Calculated properties

Calculations on carbon substituting for silicon at the Σ5 (310)[001] symmetric tilt grain boundary in fluorite CoSi2 (solute replacing Si at 0.8 Å from the GB plane, coverage of 1 atom per 0.89 nm²) with r2SCAN (remark: not checked against measurements) yield a solute segregation energy, referenced to a substitutional site in bulk CoSi2 (negative values favour segregation) of -0.75 eV. With RPBE//rev-vdW-DF2, we obtain for the reaction Mo(N(CH3)2)4* → Mo(CH3NCH2)(N(CH3)2)3* + H* on Mo(110) precovered with 11.4 H per nm² (surface cell area 1.75 nm²) an apparent activation energy relative to the gas-phase reactant of 1.31 eV and an ETS(covered) − ETS(clean), both relative to the gas phase of 1.57 eV. With r2SCAN-D4//ωB97X-D3(BJ), we obtain for the gas-phase dissociative electron attachment e⁻ + BeF2 → BeF⁻ + F (remark: not checked against measurements) an Eth (thermochemical, 0 K) of 6.09 eV. Calculations on Zn(In) in InGaZnO4 in #10 (Ga and Zn ordered in rows, charge 0, spin 1/2, on the In site with 6 O at a mean 2.19 Å, about C2h symmetry, nucleus: In with 6 O at 2.16 to 2.23 Å, 2.18 Å from the atom with the most spin, mean of 4 alike) with HSE06 (remark: the isotropic part lacks core polarization) yield a smallest-magnitude principal value of the ¹¹⁵In hyperfine tensor of -36.7 MHz, a ¹¹⁵In A-tensor principal component (middle in magnitude) of -37.0 MHz and a principal ¹¹⁵In hyperfine coupling constant of largest magnitude of -37.9 MHz. Calculations on the reaction HF(g) → HF(surface, split or whole) on reorganized amorphous Al2O3 surface with OH termination after HF adsorption to a coverage of 3.6 nm⁻² (1.11 nm² surface cell) with r2SCAN+rVV10 (remark: not checked against measurements; a rebuilt layer, which a real surface needn't reach; one patch of a glass that a learned potential made) yield an average ΔE of reaction over the coverage range from zero to the present coverage of -1.53 eV and a mean energy of reaction for raising the coverage from 1.8 per nm² to this value of -1.45 eV. With HSE06, we obtain for W(Si) in 4H-SiC in #186 (4H polytype, charge +1, spin 1/2, on the quasi-cubic site of Si, about Cs symmetry, nucleus: Si with 4 C at 1.87 to 1.90 Å, 3.14 Å from the atom with the most spin, mean of 2 alike) (remark: the isotropic part lacks core polarization) a ²⁹Si HFC Axx (principal value of smallest magnitude) of -15.0 MHz, a middle principal silicon-29 HFC value by magnitude of -15.5 MHz and a ²⁹Si A-tensor eigenvalue of greatest magnitude of -19.2 MHz. With BEEF-vdW on rescaled rev-vdW-DF2 geometries, we obtain for C in place of one Si atom 0.4 Å below the Sc-terminated ScSi(010) surface (axes c < a < b) (remark: the same calculation in rev-vdW-DF2 missed its lab check on pure metals) a substitutional defect formation energy (μ_C from gaseous CH4 minus 2 H2, μ_Si from bulk solid Si) of 3.25 eV. Calculations on oxygen vacancy (V_O) close to the interface between amorphous SiO2 and amorphous InGaZnO4 (model 2) (1.2 Å into the amorphous InGaZnO4 from interface 1, total charge 0, reaction: the O vacancy + H2 → 2 H on its cations) with r2SCAN + harmonic transition-state theory (remark: one path at one site in one model; only H's modes are counted, with one too many at the saddle; no tunnelling; not checked against measurements) yield a factor by which the forward reaction is faster with hydrogen than with deuterium at 125 °C of 2.4 and a factor by which the forward reaction is faster with hydrogen than with deuterium at 400 °C of 1.8. Calculations on a Zn atom (bonded to 4 O at 1.93 to 2.21 Å) in a-Ga-Zn-O (cation ratio Ga:Zn = 1:1) (sample 1, generated by quenching, no defect introduced) with r2SCAN (remark: such values missed their lab check; a learned potential made the glass; the sign means little, as η is near 1) yield a QCC C_Q for Zn-67 of 29.1 MHz and an electric-field-gradient (EFG) asymmetry η of 0.90. Calculations on cyclo[CH2CH2CH2CH2CH]* → cyclo[CH2CH2CH2CHCH]* + H* on Si/Ti-terminated Ti5Si3(0001) with optB88-vdW//rev-vdW-DF2 (remark: the same calculation in rev-vdW-DF2 missed its lab check; the program warned about an electronic state) yield an ETS − EIS, with the adsorbed reactant as initial state of 0.91 eV. Calculations on a free pair of neutral vanadium and strontium atoms (lowest-lying state found, measured from the free-atom dissociation limit) with scalar-relativistic PBE0 (remark: not checked against measurements) yield an interatomic potential energy U(r) at r = 2 Å of 1.775 eV, an interatomic potential energy U(r) at r = 2.2 Å of 0.668 eV, an interatomic potential energy U(r) at r = 2.4 Å of 0.142 eV and an interatomic potential energy U(r) at r = 2.6 Å of -0.068 eV. Calculations on substitutional N at the O site in a-InGaZnO with In:Ga:Zn = 5:1:3 (charge -1, as a nitride ion, with N bonded to Zn at 1.87 Å, Zn at 1.93 Å, In at 2.11 Å, In at 2.15 Å) with r2SCAN (remark: a learned potential made the glass) yield an ω_max of the defect (harmonic, host fixed) of 711 1/cm and a net Bader charge of that nitrogen atom of -1.51 e. With HSE06, we obtain for Bi(Si) in sinoite (Si2ON2) (remark: this method missed its lab check) an upper limit of the stable charge-state range of 1 e and a minimum stable charge state of -4 e. Calculations on the etch step (*N)2SiF2 + CH3F(g) → (*N)SiF3 + *N(CH3) (CH3F breaking the Si-N back bond; once the site has reacted with 1 HF) on a-Si3N4 (4.3 F nm⁻², 4.3 NH nm⁻²) (at the silicon atom that originally has 1.58 and 1.58 Å Si-F bonds and 1.72 and 1.74 Å Si-N bonds, losing the 1.72 Å bond, 1.16 nm² per cell) with r2SCAN+rVV10 (remark: its edge-sharing tetrahedra may be unusually reactive; one patch of a glass that a learned potential made; one site of one small amorphous model; the surface is metastable, as it has a lower form) yield a length of the newly formed Si–F bond in the product of 1.58 angstrom and a length of the newly formed N–C bond in the product of 1.49 angstrom. With r2SCAN-D4//ωB97X-D3(BJ), we obtain for the reactant complex of the gas-phase ligand exchange TaF5 + SiH(CH3)3 → TaHF4 + SiF(CH3)3 (singlet) (remark: not checked against measurements) a relative enthalpy ΔH at 298 K (isolated reactants taken as zero) of -44.7 kJ/mol. Calculations on W at the Ru(0001)/N-terminated WC-type TaN(0001) coincidence interface (one solute per 1.01 nm² of interface, lattice-matched at 16:13 surface cells with a 13.9° twist, mismatch strain of 2.2% and 2.2% taken up by TaN) with r2SCAN (remark: this method missed its lab check; an idealized interface, with no sites tried inside the TaN; may not be fully relaxed; the fracture surfaces are metastable) yield a Rice-Wang ΔW_sep per solute, solute retained on the cleaved Ru surface (< 0 embrittling) of 0.27 eV and a change in work of separation per unit area (solute on the Ru fracture surface) of 0.04 J m-2. With PBEsol, we obtain for the band of the bend of OH bonded to Si (mixed with the Si-O stretch of OH bonded to Si; motion of the slab's own bonds; the lower in wavenumber of 2 such; one mode per cell) at the reacting site before the step O-H* + SiH2I2 → O-SiH2I* + HI on amorphous SiO2 slab bearing 4.1 OH per square nanometer of surface (cell area 1.5 nm²) (remark: not checked against measurements; one small patch, and a learned potential made the glass; less sure, as it couples to atoms that were held) an infrared band strength per cell for out-of-plane polarisation of 21 km/mol. With ωB97M-V//r2SCAN+rVV10, we obtain for the reaction Al(CH3)3(g) + H* → Al(CH3)2* + CH4(g) (exchange with a surface group; the molecule's C atom bonds to the surface group's H atom, and the rest of the molecule stays on the surface) at a surface N atom on H-covered AlN(000-1) surface (fractional H surface coverage 0.75, slab supercell with 1.00 nm² surface area per side) (remark: not checked against measurements) a surface reaction barrier from the adsorbed reactant, E_act of 1.52 eV, a transition-state energy relative to the separated reactants of -0.79 eV and a reverse activation energy from the adsorbed products of 1.12 eV. Calculations on an O atom (bonded to 3 In and 1 Ga; 2.53 Å from the defect) at interstitial H (charge -1; as a hydroxyl; nearest metals Ga at 2.5 Å, In at 2.6 Å, In at 2.7 Å, Ga at 2.8 Å and In at 3.1 Å) in amorphous multicomponent oxide with In, Ga and Zn cations in a mole ratio of 4:1:1 with LAK on r2SCAN geometries (remark: such values missed their lab check; a learned potential made the glass; metals trap two of the electrons, and in HSE06 such forms are almost never as stable as charge +1; includes a lasting rearrangement of the glass) yield a ¹⁷O NMR quadrupolar coupling parameter C_Q of 3.13 MHz. With r2SCAN+rVV10, we obtain for RuAl(110) + 16.0 Cl/nm² (adsorbed on the bare surface) (1.00 nm² surface cell) (remark: a rebuilt layer, which a real surface needn't reach; r2SCAN+rVV10's magnetism here may be an artefact; this method missed its lab check on level shifts) a vacuum level relative to the Fermi level of 7.48 eV and a Φ(modified) − Φ(unmodified) of 2.64 eV. With transition-state theory on CCSD(T)//PBE0-D3(BJ), we obtain for the gas-phase reaction AlMe2(OEt) → AlMe2(OH) + C2H4 (remark: not checked against measurements) a log10 of the high-pressure-limit rate constant in s⁻¹ at 200 °C of -16.8, a log10 of the high-pressure-limit rate constant in s⁻¹ at 300 °C of -11.5 and a log10 of the high-pressure-limit rate constant in s⁻¹ at 400 °C of -7.8. With RPBE, we obtain for the Co vacancy at the prismatic ⟨a⟩ edge dislocation in Co in #194 (b = 1/3⟨11-20⟩, line direction [0001], slip plane (1-100), one defect per 8.2 Å of dislocation line) (remark: the same calculation in r2SCAN missed its lab check in other metals) a binding energy to the dislocation (positive = attractive) of 1.02 eV. Calculations on CHCHCHCCH* + O* → CHCCHCHC* + OH* on Ru(10-11) with optB88-vdW//rev-vdW-DF2 (remark: the same calculation in rev-vdW-DF2 missed its lab check) yield an activation energy Ea (reference: reactants adsorbed separately) of 1.17 eV. Calculations on adsorbed cyclo[CCHCHCHCH] on the Al-terminated θ-CuAl2(001) surface with optB88-vdW//rev-vdW-DF2 (remark: the same calculation in rev-vdW-DF2 missed its lab check) yield a ΔEf [CH4(g)/H2(g) reference] of 5.01 eV.